Calculated properties

H interstitial at the asymmetric Σ75 (3 -4 0)/(2 -11 10) grain boundary in bcc Mo (52.2°) (MLIP stability rank 1/210 (rank 1 most stable), solute coverage 0.67 atoms/nm²) was studied in PBEsol + Landauer transport (remark: the same calculation in r2SCAN missed its lab check on pure metals' clean boundaries), where its specific resistance added to the clean boundary's equals 0.010 fΩ m², its specific resistance equals 0.916 fΩ m², its mean electron reflection probability (incident from the (3 -4 0) grain) equals 53.0 %, its mean electron reflection probability (incident from the (2 -11 10) grain) equals 52.3 % and its Landauer conductance per area equals 0.5752 ×10¹⁵ S/m².
Within PBEsol + Landauer transport, Si at the Σ5 (210)[001] symmetric tilt grain boundary in fcc Cu (substituting for Cu, 3.5 solute atoms per nm²) (remark: the same calculation in r2SCAN missed its lab check on pure metals' clean boundaries; the solute changed the boundary's structure; may not be converged) is found to have a specific resistance added to the clean boundary's of 0.211 fΩ m², a specific resistance of 0.350 fΩ m², a mean electron reflection probability of 28.9 % and a Landauer conductance per area of 0.8249 ×10¹⁵ S/m².
Within LAK + Landauer transport, C at the 22° (10 -9 -1 7)/(5 -11 6 7) asymmetric GB in hcp Ru (lowest-energy configuration from the search, coverage 6.75 nm⁻²) (remark: the same calculation in r2SCAN missed its lab check on pure metals' clean boundaries) is found to have a specific resistance added to the clean boundary's of 0.093 fΩ m², a specific resistance of 0.757 fΩ m², a mean electron reflection probability (incident from the (10 -9 -1 7) grain) of 54.1 %, a mean electron reflection probability (incident from the (5 -11 6 7) grain) of 55.2 % and a Landauer conductance per area of 0.7219 ×10¹⁵ S/m².
N segregants at the asymmetric 52.2° Σ75 (3 -4 0)/(2 -11 10) grain boundary in fcc Ir (lowest-energy configuration from the search, coverage 3.61 nm⁻²) was studied in LAK + Landauer transport (remark: the same calculation in r2SCAN missed its lab check on pure metals' clean boundaries; the solute changed the boundary's structure), where its specific resistance added to the clean boundary's equals 0.139 fΩ m², its specific resistance equals 0.754 fΩ m², its mean electron reflection probability (incident from the (3 -4 0) grain) equals 60.3 %, its mean electron reflection probability (incident from the (2 -11 10) grain) equals 59.7 % and its Landauer conductance per area equals 0.7955 ×10¹⁵ S/m².
Within r²SCAN + Landauer transport, Σ3 (111)[1-10] symmetric tilt grain boundary of CsCl-structured RuAl with substitutional Cu on Al sites (areal solute density 6.49 atoms/nm²) (remark: this method missed its lab check on pure metals' clean boundaries; may not be converged) is found to have a specific resistance added to the clean boundary's of -0.45 fΩ m², a specific resistance of 1.05 fΩ m², a mean electron reflection probability of 59.3 % and a Landauer conductance per area of 0.5649 ×10¹⁵ S/m².
interstitial B at the Σ3 (111)[1-10] symmetric tilt grain boundary in CsCl-type NiAl (3.52 solute atoms per nm²) was studied in LAK + Landauer transport (remark: the same calculation in r2SCAN missed its lab check on pure metals' clean boundaries; may not be converged), where its specific resistance added to the clean boundary's equals 0.173 fΩ m², its specific resistance equals 0.890 fΩ m², its mean electron reflection probability equals 49.0 % and its Landauer conductance per area equals 0.5501 ×10¹⁵ S/m².
Cl at the Σ5 (210)[001] symmetric tilt grain boundary in fcc Rh (substituting for Rh, 6.19 solute atoms per nm²) was studied in r²SCAN + Landauer transport (remark: this method missed its lab check on pure metals' clean boundaries; the solute changed the boundary's structure; the solute may have parted the grains; may not be converged), where its specific resistance added to the clean boundary's equals 1.58 fΩ m², its specific resistance equals 1.89 fΩ m², its mean electron reflection probability equals 81.7 % and its Landauer conductance per area equals 0.4322 ×10¹⁵ S/m².